Simulation summary

CaSnC2O6 (space group R-3); MGGAC; mean electron mass: 1.18 m_e
BaSrBi4O12 (space group C2/m), -1.6% biaxial strain in the (001) plane; optPBE-vdW; mean electron mass: 0.42 m_e
CuCd2GaS4 (space group I-42m); r²SCAN; mean electron mass: 0.15 m_e
Na2SrSe2 (space group P-3m1), biaxial ε_∥ = -2%, (11-20) plane; HSE; mean electron mass: 0.24 m_e
Ba4GaTaO8 (space group Cmmm); GGA-PBEsol (remark: doubtful); mean electron mass: 0.52 m_e
scheelite-type CaMoO4, [110], [001] shear strain component = +4.5%; HSE; mean electron mass: 2.38 m_e
ordered Al0.25Ga0.75SI (space group Cm); rVV10; mean electron mass: 0.28 m_e
Li2SnF6 (space group P321), biaxial ε_∥ = -1%, (10-10) plane; r²SCAN (remark: doubtful: the cell may not be fully relaxed); mean electron mass: 0.77 m_e
keatite (SiO2) (space group P4_32_12); r²SCAN; mean electron mass: 0.53 m_e; vs experimental value: SiO2 (amorphous): electron mass 0.5 m_e (film, tunnelling effective mass, thermally grown thin oxide, Fowler-Nordheim tunnelling)
La5AgS8 (space group I-4), -0.8% biaxial strain in the (100) plane; HSE; mean electron mass: 0.69 m_e
LiLuPtGe (space group F-43m); GGA-PBEsol; mean electron mass: 0.26 m_e
Al2Si2O7 (space group Fd-3m); LDA; mean electron mass: 0.38 m_e
LaHfNbO6 (space group P312); mTASK (remark: doubtful: the run may have ended in a false, metastable or unconverged electronic or spin state); mean electron mass: 1.83 m_e
Cs2InH5 (space group P4/mmm), +1% axial strain in the [110] direction; BLYP; mean electron mass: 0.42 m_e
Sc2AlBN4 (space group Pm); r²SCAN; mean electron mass: 1.42 m_e
Sr4Zr3O10 (space group I4/mmm), uniaxial ε_[100] = +3%, ε_⊥ = 0; SCAN; mean electron mass: 0.55 m_e